PBEsol ΔSCF on r2SCAN+rVV10 geometries run on surface-hydroxylated (0001) α-Al2O3 (areal density of bridging OH = 15.3 nm⁻²), surface Al atom (bonded to 5 O; 1.3 Å below the adsorbate-free surface's top heavy atom) beside the adsorbed product of the step OH* + CF3COOH → O2CCF3* + H2O, adsorbed at a surface density of 0.73 × 10¹⁴ per cm² (remark: its lab check passed, but had no case like this; the product may have lower forms) finished: binding energy offset of the aluminum 2p3/2 photoemission peak from the substrate's own peak = 0.40 eV
RPBE ΔSCF on r2SCAN+rVV10 geometries run on bare NiAl(110), surface Al atom (bonded to 6 Ni and 3 Al, and to O and C of the adsorbate; 0.1 Å above the adsorbate-free surface's top heavy atom; one of 2 alike) beside intact adsorbed Mo(CO)6, coverage 1.08 per nm² (remark: its lab check passed, but had no case like this; at best metastable, as a reacted form is lower) finished: binding energy offset of the aluminum 2p3/2 photoemission peak from the substrate's own peak = 0.55 eV
HSE06 ΔSCF on r2SCAN+rVV10 geometries run on clean (10-10) surface of AlN, surface Al atom (bonded to 3 N, and to O of the adsorbate; level with the adsorbate-free surface's top heavy atom; one of 2 alike) beside reacted HCOOH (split into CHO2 (on Al) and H (on N)), adsorbed at a surface density of 1.08 × 10¹⁴ per cm² (remark: its lab check passed, but had no case like this; other products may be lower) finished: binding energy offset of the aluminum 2p3/2 photoemission peak from the substrate's own peak = 0.45 eV
RPBE ΔSCF on r2SCAN+rVV10 geometries run on bare RuAl(110), surface Al atom (bonded to 6 Ru and 3 Al, and to C and Co of the adsorbate; 0.1 Å below the adsorbate-free surface's top heavy atom) beside intact adsorbed dicobalt hexacarbonyl tert-butylacetylene, coverage 1.00 per nm² (remark: its lab check passed, but had no case like this; at best metastable, as a reacted form is lower) finished: binding energy offset of the aluminum 2p3/2 photoemission peak from the substrate's own peak = 0.39 eV